Simulation summary

Calculations on the band of the Si-O stretch of OH bonded to Si (mixed with the motion of the slab's own bonds; the lower in wavenumber of 2 such; one mode per cell) at the reacting site before the step O-HfCl3* + MeNH2 → O-HfCl2(NHMe)* + HCl (earlier: HfCl4 binds at O-H and loses Cl as HCl) on α-cristobalite SiO2(101) surface with 4.9 single silanol groups per nm² (simulation cell of 1.6 nm²) with rev-vdW-DF2 (remark: such values missed their lab check in r2SCAN+rVV10) yield a ν̃_harm of 903 cm-1.

With RPBE at r2SCAN's lattice, we obtain for Hf on Al's site next to interstitial H in θ-Al2O3 (space group C2/m) (charge -1, Cs symmetry, local vibrational mode: the 3rd highest of 3) a harmonic wavenumber for a supercell of 100 lattice sites with single-k-point sampling of 1308 cm-1.